First-principles data

DFT (PBEsol) gives rock-salt zirconium mononitride(001) surface [Fm-3m] (9.1 Å slab) a work function of 2.18 eV. In the lab, ZrN (Fm-3m) shows a work function of 3.9 eV.
DFT (PBE) predicts that a (111) film of palladium (approx. thickness 9 Å, Co instead of the outermost Pd) has a work function of 4.78 eV.
DFT (LDA) predicts that a sheet of rhombohedral Sn3S2Se4 [R3] (1 layer thick) (remark: doubtful) has an ionization energy of 6.59 eV.
AM05 gives the (100) surface of monoclinic CuNbO3 (copper niobium oxide) [C2/m] (7.6 Å slab) a surface energy of 0.46 J/m2.
DFT (PBEsol) gives monoclinic Al2In2S5O [C2] a lattice constant a of 10.73 Å, a lattice constant b of 6.114 Å, a lattice constant c of 6.413 Å and a β of the conventional cell of 122.5 °.
MEAM (force field) gives β-AlPt(110) surface (10.9 Å slab) a surface energy of 1.85 J/m2.
DFT (PBEsol) gives In3GaSb3P [R3m] a density of 5.500 g/cm³, a mean distance to the nearest neighbour of 2.585 Å, a lattice constant a of 8.865 Å, a lattice constant c of 10.78 Å, a mean distance from P to its 4 nearest neighbours of 2.564 Å and a mean distance from Sb to its 4 nearest neighbours of 2.762 Å.
PW91 predicts that Se replacing Br in rhombohedral AgNaBr2 (silver sodium bromide) [R-3m] (site fraction 1/14) has a net spin moment of the cell of 0.999 μB and a largest spin moment on one atom of 0.328 μB.
DFT (r2SCAN) gives orthorhombic AlB2N2P(100) surface [Imm2] (7.7 Å slab) a work function of 4.48 eV.
DFT (PBE) gives a neutral Hf vacancy defect in tetragonal Hf2ZrTiO8 (hafnium zirconium titanium oxide) [I-42m] (24-atom supercell) a net spin moment of the cell of 1.999 μB and a largest spin moment on one atom of 0.531 μB.
r²SCAN+D3(BJ) predicts that rhombohedral intermetallic BaCu2Ga(11-20) surface [R-3m] (8.7 Å slab) has a work function of 3.08 eV.
DFT (LDA) predicts that Pb replacing Bi in hexagonal TaBiN2S [P-6m2] (site fraction 1/6) (remark: doubtful: it includes the strain energy of another functional's geometry) has a substitution energy of 0.17 eV.
DFT (LDA) gives orthorhombic CaHfO3 [Pnma] an energy of formation of -3.83 eV/atom. Experimentally, it has a formation enthalpy of -433 kcal/mol (298 K).
rigid-ion Morse (force field) predicts that orthorhombic TiGeO4(100) surface [Imm2] (7.4 Å slab) has a surface energy of 0.77 J/m2.
DFT (r2SCAN) gives orthorhombic CdPbSn2SeTe3 [Pmmm] a density of states within about 0.4 eV of the Fermi level of 0.097 states/eV per atom.
DFT (LDA) predicts that a neutral Se vacancy defect in trigonal MoTiSeTe3 [P3m1] (24-atom cell, μ_i = μ_i(pure element)) (remark: doubtful: it includes the strain energy of another functional's geometry) has a defect formation energy of 1.75 eV.
DFT (r2SCAN) predicts that Li substituting for Pd in PdNiSi2 [Pmc21] (25% Li) has a density of states within about 0.4 eV of the Fermi level of 0.267 states/eV per atom.
hybrid DFT (HSE06) predicts that lonsdaleite germanium(11-20) surface (12.0 Å layer with hydrogen surface passivation) has an electron affinity of 3.24 eV.
DFT (PBEsol) gives tetragonal LuNi2Si2 (lutetium nickel silicide) [I4/mmm] (ε_biaxial = -1%, strain plane (001)) a lattice constant a of 3.831 Å and a lattice constant c of 9.515 Å.
DFT (PBEsol) predicts that wurtzite magnesia(10-10) surface [P63mc] (14.3 Å slab) has a surface energy of 1.38 J/m2. As measured, MgO (Fm-3m) has a mean surface energy of 1 J/m² (298 K, in vacuum or inert gas).
AM05 gives monoclinic zinc metasilicate(100) surface [C2/m] (5.9 Å slab) (remark: doubtful: it includes the strain energy of another functional's geometry) a surface energy of 0.09 J/m2.
DFT (PBE) predicts that K replacing Rb (17-fold site) in rhombohedral intermetallic Rb4Au7Sn2 [R-3m] (site fraction 1/8) has a substitution energy of 0.04 eV.
DFT (PBE) predicts that the (110) surface of tetragonal NbTaC2 (niobium tantalum carbide) [P4/mmm] (4.5 Å slab) has a work function of 3.34 eV.
DFT (PBEsol) predicts that C replacing N (next to 4 In and 2 Sc) in tetragonal Sc3InAlN5 (scandium indium aluminum nitride) [I4mm] (20% C-doped) has a lattice constant a of 3.138 Å, a lattice constant c of 22.86 Å, a mean distance from the doped site to its 6 nearest neighbours of 2.304 Å and a change in volume per atom of 2.459 %.
PBE+D3(BJ) predicts that trigonal CaAlAs (calcium aluminum arsenide) [P3m1] has a density of states within about 0.2 eV of the Fermi level of 0.100 states/eV per atom.
r²SCAN+rVV10+SOC predicts that Cl replacing S (site 3 of 4) in monoclinic NbW2S4Se2 [Cm] (25% Cl-doped) (remark: doubtful: the average over energy may be far from the value at the Fermi level itself, and can even change the other way) has a density of states within about 0.4 eV of the Fermi level of 0.020 states/eV per atom.
HSE06@PBE gives a neutral Si-on-C antisite (site 2 of 3) in 6H-silicon carbide (48-atom supercell) a calculated widest gap near the Fermi level of 1.128 eV and a calculated gap between filled and empty levels of 1.128 eV. As measured, undoped SiC (α (mainly 6H), P63mc) has a band gap of 2.86 eV (298 K).
DFT (PBE) predicts that trigonal MgCdSe2 (magnesium cadmium selenide) [P3m1] has a hole mass (harmonic mean over directions) of 0.363 m_e.
PBE+D3(BJ) gives a sheet of trigonal In2SeS [P-3m1] (1 layer thick) (remark: doubtful) an electron affinity of 4.36 eV.
DFT (PBE) gives monoclinic zinc metastannate(001) surface [C2/m] (7.5 Å slab) an electron affinity of 5.70 eV.
DFT (PBE) predicts that tetragonal zirconium dioxide [P42/nmc] has a calculated widest gap near the Fermi level of 4.040 eV and a calculated gap between filled and empty levels of 4.040 eV. When it is measured, the band gap is 5.8 eV (tetragonal).
PBE+D3(BJ) predicts that a sheet of monoclinic Nb2WMoS8 (niobium tungsten molybdenum sulfide) [Cm] (thickness of 2 layers) has a work function of 5.98 eV.